Calculated properties

[HSE06 on r²SCAN geometries] amorphous In-Zn oxide (In:Zn = 1:5), Zn atom (bonded to 4 O; 3.66 Å from the defect) at an O vacancy (charge +2; the missing O was bonded to 2 In and 2 Zn; nearest metals In at 2.4 Å, In at 2.5 Å, Zn at 2.6 Å, Zn at 2.6 Å and Zn at 3.4 Å) (remark: such values missed their lab check; a learned potential made the glass): ⁶⁷Zn C_Q = 14.9 MHz